DFT results

With DFT-r2SCAN, we obtain for an O atom (bonded to 2 In and 2 Zn at 1.98 to 2.27 Å) in a-InGaZnO4 at a low density of 5.24 g/cm³ (undefected host, quenched structure no. 8) (remark: such values missed their lab check; a learned potential made the glass) a quadrupole coupling C_Q of ¹⁷O of -1.73 MHz and a field-gradient asymmetry η of 0.85.

Calculations on an O atom (bonded to 3 In and 1 Ga; 3.90 Å from the defect) at an O vacancy holding two H (charge +2; as one H on metal and a hydroxyl; the missing O was bonded to 3 In and 1 Zn; nearest metals In at 1.9 Å, In at 2.3 Å, Zn at 2.6 Å, In at 2.8 Å and In at 3.4 Å) in amorphous In-Ga-Zn-O (In:Ga:Zn = 10:1:1) with LAK on r2SCAN geometries (remark: such values missed their lab check; a learned potential made the glass) yield a quadrupole coupling C_Q of ¹⁷O of -3.08 MHz.

Calculations on an O atom (bonded to 2 Ga and 1 Zn; 2.58 Å from the defect) at an O vacancy holding one H (charge -1; as H on metal; the missing O was bonded to 2 In, 1 Ga and 1 Zn; nearest metals Ga at 1.8 Å, In at 1.9 Å, Zn at 2.6 Å, In at 3.0 Å and Ga at 3.6 Å) in amorphous In-Ga-Zn oxide (In:Ga:Zn = 1:3:2) with HSE06 on r2SCAN geometries (remark: such values missed their lab check; a learned potential made the glass; it may ionize in a larger cell; metals trap two of the electrons, and in HSE06 such forms are almost never as stable as charge +1) yield a quadrupole coupling C_Q of ¹⁷O of 4.76 MHz.

With HSE06 on r2SCAN geometries, we obtain for an O atom (bonded to 3 In and 1 Zn; 2.53 Å from the defect) at interstitial H (charge +1; as a hydroxyl; nearest metals Zn at 2.4 Å, In at 2.5 Å, In at 2.6 Å, In at 2.7 Å and In at 2.7 Å) in amorphous In-Ga-Zn oxide (In:Ga:Zn = 4:1:1) (remark: such values missed their lab check; a learned potential made the glass) a quadrupole coupling C_Q of ¹⁷O of 4.10 MHz.